With ωB97X-D3(BJ), we obtain for gaseous BBr3(thf)⁺ (doublet, cation of: tribromo(tetrahydrofuran)boron) a largest Br-B-O angle of 115 degrees.